A neutral Mg atom on In's site in H-covered, 2×2-reconstructed InP(001) surface (one H atom per surface dimer, 1.39 nm² supercell) was studied in RPBE//r2SCAN+rVV10 (remark: r2SCAN+rVV10 missed its lab check; a carrier lies partly on the slab's underside), where its segregation energy from the tenth atomic layer to the second atomic layer (negative if favourable) equals -0.27 eV, its segregation energy from the tenth atomic layer to the fourth atomic layer (negative if favourable) equals -0.29 eV, its segregation energy from the tenth atomic layer to the sixth atomic layer (negative if favourable) equals -0.08 eV and its segregation energy from the tenth atomic layer to the eighth atomic layer (negative if favourable) equals -0.04 eV. Within DFT-r2SCAN, a carbon-on-oxygen substitution neighboring potassium at an interstitial site in quartz (SiO2) [P3221, No. 154] (charge state 0, C1 symmetry) is found to have a mean distance from C to 3 Si neighbours (for the defect's C) of 1.834 Å and a net spin moment of 1 μB. A surface N atom (bonded to 2 H and Si, and to Hf of the adsorbate; donating 2 H bonds to N; level with the adsorbate-free surface's top heavy atom) beside intact adsorbed HfI4 on β-Si3N4(0001) surface with 6.0 NH2 and 6.0 NH groups per nm² (adsorbate coverage of 0.67 per nm²) was studied in PBEsol ΔSCF on r2SCAN+rVV10 geometries (remark: its lab check passed, but had no case like this), where its core-level N 1s binding energy (from the vacuum level of the adsorbate-free surface, calibrated to one measured line) equals 402.87 eV and its core-level N 1s binding-energy shift (relative to the substrate's own line) equals 2.32 eV. the gas-phase protolysis Ir(acac)(cod) + HCl → Ir(cod)Cl + Hacac (Hacac: acetylacetone (enol), acac: acetylacetonate, cod: 1,5-cyclooctadiene) was studied in ωB97X-D3(BJ), where its Ir-O distance (reacting bond in the first reactant) equals 2.06 Å, its Ir-O Mayer bond order (reacting bond in the first reactant) equals 0.87, its Hirshfeld charge on the Ir in the first reactant equals 0.20 e, its H-Cl distance (reacting bond in the second reactant) equals 1.28 Å and its H-Cl Mayer bond order (reacting bond in the second reactant) equals 0.99. Within rev-vdW-DF2, the Cr(CO)6/NiSi(010) adsorption system, bare substrate, Pnma axes with b < a and b < c (molecular adsorption, coverage 0.89 nm⁻²) (remark: not checked against measurements; the thin slab distorts; the surface is metastable, as it has a lower form; at best metastable, as a reacted form is lower in r2SCAN+rVV10) is found to have an adsorption energy (negative if bound) of -0.82 eV. An Al atom (bonded to C and 2 Cl, and to O of the surface) of intact adsorbed AlMeCl2 on hydroxylated α-Al2O3(0001), with 15.3 bridging OH per nm² (coverage 0.73 per nm²) was studied in PBEsol ΔSCF on r2SCAN+rVV10 geometries (remark: its lab check passed, but had no case like this; its calibration, in a metal, may not carry over), where its core-level Al 2p3/2 binding energy (from the vacuum level of the adsorbate-free surface, calibrated to one measured line) equals 78.51 eV. An O vacancy holding one H (charge 0; as H on metal; the missing O was bonded to 2 Ga and 1 Zn; nearest metals Ga at 1.8 Å, Ga at 2.0 Å, Zn at 2.4 Å, Ga at 3.1 Å and Ga at 3.1 Å) in amorphous GaZnO_x (Ga/Zn = 5/1) was studied in LAK on r2SCAN geometries (remark: not checked against measurements; a learned potential made the glass; this form is never the stable one in HSE06), where its standard deviation of the whole ESR pattern from In, Ga and H hyperfine splittings equals 43.5 mT, its standard deviation of the whole ESR pattern from In, Ga and H hyperfine splittings (without the nucleus that adds most) equals 20.3 mT and its participation ratio of the spin (as a share of a cell of about 170 atoms) equals 0.046. Heusler Ni2ZrAl ((110) single crystal, transport along [1-10], fully diffuse surface scattering (p = 0)) was studied in RPBE + a Boltzmann size-effect model (remark: not checked against measurements; its bulk resistivity comes from a calculation that missed its lab check; the lattice has imaginary phonons at 295 K in one or more functionals), where its thin-film resistivity at 295 K (5 nm thick) equals 75.4 μΩ cm, its thin-film resistivity at 295 K (10 nm thick) equals 66.7 μΩ cm and its thin-film resistivity at 295 K (20 nm thick) equals 62.8 μΩ cm. An O atom (neighbours Ga at 1.85 Å (which has 4 O), In at 2.05 Å (5 O), Zn at 2.09 Å (5 O); 2.68 Å from the defect) at an O vacancy (charge +2; the missing O was bonded to 1 In, 1 Ga and 1 Zn; nearest metals Ga at 2.3 Å, In at 2.5 Å, Zn at 2.7 Å, Ga at 2.7 Å and Ga at 3.2 Å) in InGaZnO4 with an amorphous structure (broadening of 1 eV, energy axis shifted so the ZnO peak matches experiment) was studied in r2SCAN with half a core hole (remark: such values missed their lab check; a learned potential made the glass), where its onset of the O K-edge absorption (where the cross-section reaches 0.25 Mb) equals 531.19 eV, its centroid of the O K-edge absorption (over 528 to 548 eV) equals 538.80 eV, its peak energy of the O K-edge absorption (1st of 3 peaks) equals 535.1 eV, its peak energy of the O K-edge absorption (2nd of 3 peaks) equals 539.2 eV and its peak energy of the O K-edge absorption (3rd of 3 peaks) equals 543.3 eV. the first transition state in the aqueous cleavage of the Ge-Si bond of GeH(SiH3)F-SiH3 (a cluster model of SiGe) by HF (3 further explicit waters, etchant at 1 mol/L, associative path; at this point: Ge-F forms and 2 H transfers) was studied in B3LYP-D4/C-PCM, where its Ge-Si distance (bond to the leaving group) equals 2.390 Å, its magnitude of the imaginary frequency equals 416 cm-1, its Ge-F distance (forming bond) equals 2.333 Å and its angle between the forming bond and the bond to the leaving group equals 82 degrees. Within LAK, Pd5B2 [C2/c, No. 15] (relaxed using the r2SCAN functional, b the shortest axis and a the longest) is found to have a product ρλ of resistivity and mean free path (constant mean free path, from the conductivity's mean over directions) of 15.0 ×10⁻¹⁶ Ω m². Within ωB97X-D3(BJ), gaseous HNiPr2⁺ (doublet, cation of: diisopropylamine) is found to have a least positive Hirshfeld charge on one CH3 group of 0.11 e, a most positive Hirshfeld charge on one CH3 group of 0.13 e, a Hirshfeld charge on each CH group of 0.12 e, a Hirshfeld charge on the NH group of 0.29 e, a lowest Hirshfeld spin population on one CH3 group of 0.02 and a highest Hirshfeld spin population on one CH3 group of 0.08.